GGA-PBEsol run on ordered FrNa0.5Li0.5Se (space group P-4m2), under uniaxial strain of -1.5% in the [100] direction finished: onset of strong absorption (10 per μm) = 3.146 eV, reflectance at 589 nm = 20.13 %, refractive index at 589 nm = 2.616, extinction coefficient at 589 nm = 0.161, refractive index at 193 nm = 1.373, extinction coefficient at 193 nm = 1.429
r²SCAN run on Zn3InAlSe6 (space group R3), +1.5% isotropic strain within the (0001) plane finished: onset of strong absorption (10 per μm) = 3.204 eV, reflectance at 589 nm = 22.32 %, refractive index at 589 nm = 2.784, extinction coefficient at 589 nm = 0.128, refractive index at 193 nm = 2.373, extinction coefficient at 193 nm = 2.006